DFT results

CuCl(110) (F-43m)/CuInS2(110) (I-42d) interface / r2SCAN+rVV10 with HSE06 band edges / valence offset (film less substrate) 0.00833 eV / conduction offset (film less substrate) 1.18 eV
CaHfO3/BaSnxTi1−xO3 (x = 0.75) heterostructure grown on KNbO3(001) / a dielectric-dependent hybrid with spin–orbit coupling / hole barrier from the first layer into the second 0.0639 eV / computed first layer's gap 6.68 eV / computed second layer's gap 4.71 eV
Ta3Cu on an a-ZrO2 substrate / r2SCAN with HSE06 band edges (remark: a learned potential made the glass; doubtful) / hole barrier 3.88 eV
ZrOS(100) (P2_13)/CaS(100) (Fm-3m) interface / r2SCAN+rVV10 with HSE06 band edges / valence offset (film less substrate) 0.0424 eV / conduction offset (film less substrate) 0.129 eV
Cr4Al in #87 / r2SCAN / bulk modulus 114 GPa
P21/c As2Se3(010) on P21/c HfO2(10-1), fit 2 / r2SCAN+rVV10 with HSE06 band edges / valence offset (film less substrate) 1.66 eV / conduction offset (film less substrate) -2.04 eV
interface between Ca and Ga2AsSb(110) / r2SCAN with HSE06 band edges (remark: this method failed a lab check: a barrier's change between two contacts on one III–V crystal; this method failed a lab check: a barrier's change between two nitrides or other such compounds on Si or Ge) / electron barrier 0.0820 eV / hole barrier 0.330 eV
Cr(100) (Im-3m)/AlP(110) (F-43m) Schottky contact / r2SCAN+rVV10 with HSE06 band edges (remark: this method failed a lab check: a barrier's change between two metals on one substrate) / electron barrier 0.783 eV / hole barrier 1.48 eV
LiO(11-20) (P6_3/mmc) grown on TiO2(100) (P4_2/mnm), coincidence cell 3 / r2SCAN+rVV10 / work of separation 1.44 J/m² / shortest distance across 1.79 Å / interface dipole -2.53 eV
CuRhO2(01-12) (R-3m) grown on LiO(10-12) (P6_3/mmc) / r2SCAN+rVV10 / work of separation 2.08 J/m² / shortest distance across 1.89 Å / interface dipole 0.132 eV
NiSi2(111) (Fm-3m) grown on Ru(0001) (P6_3/mmc), coincidence cell 2 / r2SCAN+rVV10 / work of separation 4.05 J/m² / shortest distance across 2.28 Å / contact potential -0.679 eV
ZnS(110) (F-43m)/Cr2O3(01-12) (R-3c) interface / r2SCAN+rVV10 with HSE06 band edges / valence offset (film less substrate) 0.471 eV / conduction offset (film less substrate) -0.670 eV
Ba3As14(010) (P2_1/c)/B(11-20) (R-3m) interface, coincidence cell 2 / r2SCAN+rVV10 with HSE06 band edges / valence offset (film less substrate) -0.926 eV / conduction offset (film less substrate) -1.22 eV
R-3c TeO3(01-12) on Pca21 ZrO2(100) / r2SCAN+rVV10 / work of separation 2.86 J/m² / shortest distance across 1.87 Å / interface dipole 1.14 eV
CaCuGe2 in #63, (131) facet / r2SCAN / work function 3.9 eV
Immm LiC(011) on P-1 In4Sn3O12(001) / r2SCAN+rVV10 / work of separation 1.34 J/m² / shortest distance across 1.85 Å / interface dipole -1.49 eV
Cs2TeBr6(111) (Fm-3m)/MgPSe3(0001) (R-3) interface / r2SCAN+rVV10 with HSE06 band edges / valence offset (film less substrate) 0.362 eV / conduction offset (film less substrate) -0.203 eV
LaOBr on SiH / r2SCAN+rVV10 with HSE06 band edges / electron barrier from the lower sheet into the upper 0.275 eV
monolayer SnSe2/Tl(0001) interface / r2SCAN+rVV10 with HSE06 band edges (remark: this method failed a lab check: a barrier's change between two contacts, against spectra) / electron barrier 0.0480 eV / hole barrier 1.39 eV
Al(111) (Fm-3m)/Na2Se(111) (Fm-3m) Schottky contact / r2SCAN+rVV10 with HSE06 band edges (remark: this method failed a lab check: a barrier's change between two metals on one substrate) / electron barrier 0.935 eV / hole barrier 2.01 eV
pyroxene-type BiGaO3 / derived from HSE06 and from an estimate of the branch point (r2SCAN) / shifted height of the branch point above the conduction-band bottom -1.027 eV
Ti5Si3(10-11) (P6_3/mcm)/Si3N4(10-10) (P31c) Schottky contact / r2SCAN+rVV10 with HSE06 band edges (remark: this method failed a lab check: a barrier's change between two metals on one substrate) / electron barrier 3.77 eV / hole barrier 2.38 eV
In0.125Al0.8125Ga0.0625N/GaN heterostructure grown on GaN(10−10) / HSE06 with spin–orbit coupling / electron barrier from the first layer into the second -0.448 eV / computed first layer's gap 4.07 eV / computed second layer's gap 3.22 eV
Ba3TiS5(001) (I4/mcm) grown on PtGeSe(010) (Pca2_1) / r2SCAN+rVV10 / work of separation 0.763 J/m² / shortest distance across 2.46 Å / interface dipole -2.31 eV
C(110) (Fd-3m) grown on ScNiSb(110) (F-43m) / r2SCAN+rVV10 / shortest distance across 2.07 Å
PtGe2(010) (Pnnm) grown on MoO2(10-1) (P2_1/c) / r2SCAN+rVV10 / work of separation 1.23 J/m² / shortest distance across 1.82 Å / contact potential -0.00694 eV
Ga2AsP(100) (P-4m2) [zincblende (110)]/InSb(110) (F-43m) interface / r2SCAN+rVV10 with HSE06 band edges / valence offset (film less substrate) -0.499 eV / conduction offset (film less substrate) 1.17 eV
Li3Au3Sn2 in R3m / r2SCAN / magnetic moment 0.0 μB per atom
Re(10-11) (P6_3/mmc)/Bi2Se3O10(110) (C2/c) Schottky contact / r2SCAN+rVV10 with HSE06 band edges (remark: this method failed a lab check: a barrier's change between two metals on one substrate) / electron barrier 1.89 eV / hole barrier 2.80 eV
monolayer PtS2/Co(0001) interface / r2SCAN+rVV10 with HSE06 band edges (remark: this method failed a lab check: a barrier's change between two contacts, against spectra) / electron barrier 1.20 eV / hole barrier 1.45 eV
TaMoN(001) (P4/nmm) grown on MoS2(0001) (P6_3/mmc) / r2SCAN+rVV10 (remark: this method failed a lab check: work of separation) / work of separation 0.895 J/m²
1L-MoxW1−xS2 (x = 0.5)/1L-SnSe2 / HSE06 with r2SCAN's spin-orbit shift / computed lower sheet's gap 1.45 eV / computed upper sheet's gap 2.05 eV